* VTiO4 [P-42_1m], (100) slab, d_slab = 6.9 Å: PBE max. atomic spin moment ms 1.515 μB